Simulation summary

ωB97X-D3(BJ) run on gaseous InMe3(NCMe), name: (acetonitrile)trimethylindium finished: In partial atomic charge (Hirshfeld) = 0.51 e, Hirshfeld group charge of each methyl ligand = -0.24 e, Hirshfeld charge on the acetonitrile ligand = 0.19 e
ωB97X-D3(BJ) run on gaseous InCl2(SMe)⁺, doublet, cation of: dichloro(methanethiolato)indium finished: In partial atomic charge (Hirshfeld) = 0.75 e, algebraically smallest Hirshfeld charge of an individual chlorine atom = -0.12 e, maximum Hirshfeld atomic charge q_max(Cl) = -0.11 e, Hirshfeld charge on the methanethiolato ligand = 0.48 e, net Hirshfeld spin population at the In site = 0.03, Hirshfeld spin population ρ_spin of each Cl = 0.00